At the SevenNet-l3i5 (machine-learned potential) level, CoCr₈ in I4/mmm, tetragonal shows a formation energy per atom of 0.03 eV/atom.
According to PBEsol+DMFT, PtCo₂ in I4/mmm, tetragonal has a calculated band-gap energy of 0.00 eV.
At the r2SCAN meta-GGA level, a neutral missing magnesium atom (next to 2 Al and 10 Mg) in SnAlMg₁₄ in P312, trigonal (48-atom cell) shows an average DOS within approximately ±0.4 eV of the Fermi level of 0.415 states/eV per atom.
At the DFT (PBEsol) level, a neutral missing tantalum atom (site 1 of 3) in Al₂Ta₃Zr₃C₄ in P3m1, trigonal (36-atom cell) shows a mean outward displacement of first-shell atoms from the defect site of 0.091 Å and a maximum displacement of a host atom from its unrelaxed position of 0.103 Å.
At the DFT-LDA level, tin-site antimony in SnGe₅Si₂ in Pmm2, orthorhombic (1 in 4) (remark: doubtful: it includes the strain energy of another functional's geometry) shows a substitution energy E_sub of 0.74 eV.
According to DFT (PBEsol), the (112̄0) surface of BiCuBa in P6̄m2, hexagonal (4.6 Å film) has a conduction band minimum below the vacuum level of 2.54 eV.
According to r2SCAN meta-GGA, lanthanum-site lutetium (6-fold site) in AlPt₉La₃B₂ in P3̄m1, trigonal (1 in 6) has an average DOS within approximately ±0.4 eV of the Fermi level of 0.297 states/eV per atom.
According to HSE06 hybrid DFT, SnZn₂Au₃Sc₃ in Amm2, orthorhombic has a calculated band-gap energy of 0.00 eV.
At the HISS level, the (110) surface of Ta5Ru3 in P4/mmm (9.0 Å film) shows an electron work function of 4.56 eV.
According to r2SCAN meta-GGA, the (100) surface of Pt2NiCu3 in C2/m (15.6 Å film) has an electron work function of 4.88 eV.
According to r2SCAN meta-GGA, the (010) surface of PdRbCsSe₂ in Imm2, orthorhombic (11.4 Å film) has a calculated band-gap energy of 0.37 eV.
According to MS1, lanthanum-site erbium in rhombohedral perovskite CuLaO₃ (1 in 8) has an average DOS within approximately ±0.4 eV of the Fermi level of 0.197 states/eV per atom, a spin polarisation of the electronic states near the Fermi level of 9.65 %, a total spin moment ms of the cell of 5.029 Bohr magnetons and a largest local spin magnetic moment μ_spin of 2.884 Bohr magnetons.
According to DFT (PBEsol), the (010) surface of TaCaBa₂O₆ in C2/m, monoclinic (5.9 Å film) has an electron work function of 5.11 eV.
According to HSE03, the (101) surface of Sc₄YMg in P4/mmm, tetragonal (9.6 Å film) has a calculated band-gap energy of 0.00 eV.
According to WC, the (010) surface of Y2SSe2 in Immm (5.6 Å film) has an ionisation energy of 5.68 eV.
At the HSE06 hybrid DFT level, neutral antisite indium on the phosphorus sublattice (site 5 of 5) in Al₃In₂P₅ in Cm, monoclinic (30-atom cell) (remark: doubtful) shows a calculated largest energy gap near the Fermi level of 0.395 eV.
According to DFT-LDA, the (001) surface of Au₃Pd₂Ca₂ in C2/m, monoclinic (12.8 Å film) has an electron work function of 4.32 eV.
According to rev-vdW-DF2, silicon-site platinum in A15 Cr₃Si (1 in 8) (remark: doubtful: it includes the strain energy of another functional's geometry) has a substitution energy E_sub of 1.26 eV.
According to MS2, manganese-site chromium in RhMn₄Ta in F4̄3m, cubic (1 in 16) (remark: doubtful: it includes the strain energy of another functional's geometry) has a substitution energy E_sub of 0.07 eV.
At the DFT (PBEsol) level, the (101̄0) surface of VRbBr₃ in P6₃/mmc, hexagonal (19.0 Å film) shows an E_surf of 0.09 J m⁻².
According to r2SCAN meta-GGA, the (11-20) surface of CaGeO3 in R-3 (7.7 Å film) has a conduction band minimum below the vacuum level of 2.88 eV.
According to HSE06 hybrid DFT, the (11-20) surface of RbAlSbH in R3m (4.4 Å film) has a film thickness t from the outermost nuclear positions of 2.979 Å and a minimum distance between any two atoms of 1.629 Å.
At the rVV10 level, a free-standing 2D crystal of TiS₃ in Cmcm, orthorhombic (1 layer) shows a formation energy per atom of -1.08 eV/atom.
According to r2SCAN meta-GGA, BiSc₄Te₃ in Cmmm, orthorhombic has a mean atomic volume of 25.9 Å³/atom.
According to SevenNet-l3i5 (machine-learned potential), Mo₂TiZrC₄ in C2/m, monoclinic has a shear modulus (VRH average) of 139.7 GPa, an isotropic Young's modulus in the Voigt–Reuss–Hill (VRH) scheme of 355.6 GPa, a Poisson's ratio (Voigt–Reuss–Hill average) of 0.273, an isotropic aggregate VP of 7.909 km/s, a shear sound speed (polycrystalline) of 4.420 km/s and a Debye temperature ΘD from the average sound velocity of 658.6 K.
According to DFT-LDA, NiAs-type NiPo (remark: without LO-TO splitting) has an ω_max(Γ) of 182 1/cm.
At the optB88-vdW level, oxygen-site nitrogen (site 1 of 3) in Fe₂Sr₃O₇ in I4/mmm, tetragonal (1 in 28) shows an average DOS within approximately ±0.4 eV of the Fermi level of 0.298 states/eV per atom, a spin polarisation of the electronic states near the Fermi level of -29.51 %, a total spin moment ms of the cell of 25.85 Bohr magnetons and a largest local spin magnetic moment μ_spin of 2.684 Bohr magnetons.
At the r2SCAN+SOC level, Ta3W4Mo in P4/mmm (remark: doubtful: it includes the strain energy of another functional's geometry) shows a formation energy per atom of -0.10 eV/atom.
According to HSE06 hybrid DFT, oxygen-site fluorine (site 1 of 3) in NaH₃N₂C₂O₃ in P2₁/m, monoclinic (1 in 12) has a substitution energy E_sub of -0.13 eV.
According to r2SCAN meta-GGA, the (001) surface of Hf₂Cr₂C₃ in C2/m, monoclinic (4.8 Å film) (remark: doubtful) has an electron work function of 4.08 eV.
According to DFT (PBEsol), a neutral missing arsenic atom (site 2 of 5) in Ga₄In₂As₅Sb in Pm, monoclinic (48-atom cell, from the pure elements) has an E_form of 2.18 eV.
According to r2SCAN meta-GGA, a neutral missing hydrogen atom in RuLi₄H₆ in R3̄c, rhombohedral (44-atom cell) has a total spin moment ms of the cell of 1 Bohr magnetons and a largest local spin magnetic moment μ_spin of 0.167 Bohr magnetons.